Simulation summary

When RuAlO$_{4}$ (I4$_{1}$md) (transition: Néel) is calculated with HSE06 fit to orders, Monte Carlo, the Néel point from a fit to magnetic orders with the HSE06 hybrid functional is 123 K.
We ran HSE06 fit to orders, Monte Carlo on VO (Pbcm) (transition: Néel) and found that its Néel point from a fit to magnetic orders with the HSE06 hybrid functional is 946 K.
We ran HSE06 fit to orders, Monte Carlo on FeRuO4 (I41md) (couplings: orders-hse06, transition: Néel, kelvin: 300) (remark: classical, and 604 K with the quantum factor) and found that its Néel point from a fit to magnetic orders with the HSE06 hybrid functional is 395 K.
When SrFe4O7 (P63/m) (couplings: orders-hse06, transition: Néel, kelvin: 300) is calculated with HSE06 fit to orders, Monte Carlo (remark: classical, and 1020 K with the quantum factor), the Néel point from a fit to magnetic orders with the HSE06 hybrid functional is 730 K.